At the GW (G₀W₀@PBE) level, SnSiO4 [I-4m2] shows a computed bandgap energy of 4.1 eV.